First-principles data

Q: What does GGA-PBE give for a substitutional cobalt impurity at the nickel site (site 1 of 2) in ordered NiGe0.5Si0.5 (P2_1/m) (doped with 25% cobalt)?
A: The DOS near EF (about ±0.4 eV) is 0.310 states/eV per atom.